Simulation summary

crystal & symmetry & case & method & shortest Sn–O separation, defect charge +1 [Å] & Sn off-site displacement, q = +1 [Å] & shortest Sn–O separation, defect charge -1 [Å] & Sn off-site displacement, q = -1 [Å] & shortest Sn–O separation, defect charge -2 [Å] & Sn off-site displacement, q = -2 [Å] \\
\hline
cubic Y2O3 & Ia-3 & Sn on Y's site, on the 8a site with 6 O neighbours at a mean 2.28 Å & DD-RSH-CAM & 2.10 & 0.00 & 2.44 & 0.02 & 2.39 & 0.48 \\